DFT results

| formula | space group | case | method | remark | result |
|---|---|---|---|---|---|
| SrNi4Cu8 | #139 | substitutional Co impurity at the Cu site (Co_Cu) (9-fold site), dopant: Co, 12.5% | DFT (LDA) | - | density of states within about 0.4 eV of the Fermi level 0.835 states/eV per atom; spin polarisation near the Fermi level -33.05 %; net spin moment of the cell 2.027 μB; largest spin moment on one atom 1.518 μB |
| MgYSc4Se8 | #160 | substitutional S impurity at the Se site (S_Se) (next to 1 Mg and 3 Sc), 1-in-16 replacement | DFT-PBEsol | - | density of states within about 0.4 eV of the Fermi level 0.475 states/eV per atom |
| V6Cr7 | #166 | substitutional Mo impurity at the vanadium site (Mo_V) (15-fold site), 1-in-24 replacement | DFT (r2SCAN) | - | density of states within about 0.4 eV of the Fermi level 0.974 states/eV per atom |
| MgScPd4Sn2 | R-3m | - | r²SCAN+SOC | - | density of states within about 0.4 eV of the Fermi level 0.405 states/eV per atom |
| LaScP | I4/mmm | - | LDA+SOC | - | density of states within about 0.4 eV of the Fermi level 1.260 states/eV per atom |
| SnSi7 | #11 | substitutional Al impurity at the Sn site (Al_Sn), 1-in-8 replacement | hybrid DFT (HSE06) | - | density of states within about 0.4 eV of the Fermi level 0.099 states/eV per atom |
| MgNi6As2P2 | #38 | - | r²SCAN-L | - | density of states within about 0.4 eV of the Fermi level 0.556 states/eV per atom |
| Ti8C4N | R-3m | - | DFT-PBEsol | - | density of states within about 0.4 eV of the Fermi level 0.453 states/eV per atom |
| U2Ni2Sn | #127 | - | DFT (LDA) | - | density of states within about 0.4 eV of the Fermi level 2.091 states/eV per atom; spin polarisation near the Fermi level 22.50 %; largest spin moment on one atom 0.661 μB |
| Zr5TaGe4 | #83 | substitutional In impurity at the Ge site (In_Ge), 1-in-12 replacement | DFT (r2SCAN) | - | density of states within about 0.4 eV of the Fermi level 0.624 states/eV per atom |
| Ga5As3Te3 | #25 | neutral Ga vacancy (V_Ga) (next to 3 As and 1 Te), 66-atom supercell | DFT (LDA) | - | density of states within about 0.4 eV of the Fermi level 0.116 states/eV per atom |
| Hf2Ta3VC6 | #12 | - | hybrid DFT (HSE06) | - | density of states within about 0.4 eV of the Fermi level 0.237 states/eV per atom |
| Ru3Sn2S2 | #166 | neutral Sn vacancy (V_Sn) (6-fold site), 28-atom supercell | r²SCAN+SOC | - | density of states within about 0.4 eV of the Fermi level 0.955 states/eV per atom |
| ZrS (zirconium monosulfide) | #129 | substitutional W impurity at the Zr site (W_Zr), dopant: W, 25% | DFT-PBEsol | doubtful: the average over energy may be far from the value at the Fermi level itself, and can even change the other way | density of states within about 0.4 eV of the Fermi level 0.698 states/eV per atom |
| TiMoS2Se2 | #156 | substitutional Br impurity at the S site (Br_S) (next to 3 Ti), 1-in-8 replacement | r²SCAN+D3(BJ) | - | density of states within about 0.4 eV of the Fermi level 0.315 states/eV per atom |
| Ta2Mo3 | #166 | - | DFT-PBEsol | - | density of states within about 0.4 eV of the Fermi level 0.502 states/eV per atom |